Pd8PtTe6 (P1), far pair by optB86b-vdW => electronic density of states near the Fermi level (within about 0.4 eV) 0.557 states/eV per atom
trigonal TiCrN<sub>2</sub> (P-3m1), Mn atom occupying a Cr lattice site (site 1 of 2), substituted fraction x = 1/12 by r²SCAN (remark: not the ground state) => electronic density of states near the Fermi level (within about 0.4 eV) 0.305 states/eV per atom, spin polarization near E<sub>F</sub> 4.55 %, net spin magnetic moment per cell 34.13 Bohr magnetons, highest spin moment of any atom 3.808 Bohr magnetons
trigonal ZrRh<sub>3</sub>Zn<sub>2</sub> (P-3m1) by r²SCAN => electronic density of states near the Fermi level (within about 0.4 eV) 0.352 states/eV per atom
Pd6NiAg (P4/mmm), neutral Pd vacancy (next to 4 Ni and 8 Pd), 32-atom cell by r²SCAN => electronic density of states near the Fermi level (within about 0.4 eV) 1.016 states/eV per atom, spin polarization near E<sub>F</sub> -42.29 %, net spin magnetic moment per cell 10.86 Bohr magnetons, highest spin moment of any atom 1.128 Bohr magnetons
RuRhGa2 (P4/mmm), neutral Rh-on-Ga antisite, 32-atom cell by r²SCAN+SOC => electronic density of states near the Fermi level (within about 0.4 eV) 0.438 states/eV per atom
tetragonal WSi (P4/nmm) by vdW-DF-C09 => electronic density of states near the Fermi level (within about 0.4 eV) 0.284 states/eV per atom
Sc2Pd8Te (P4/mmm), neutral H interstitial, 33-atom cell by SG4 => electronic density of states near the Fermi level (within about 0.4 eV) 0.286 states/eV per atom
orthorhombic Ti<sub>5</sub>Mo<sub>3</sub> (Pmm2), Mn atom occupying a Ti lattice site (site 1 of 4), substituted fraction x = 1/20 by HISS => electronic density of states near the Fermi level (within about 0.4 eV) 0.851 states/eV per atom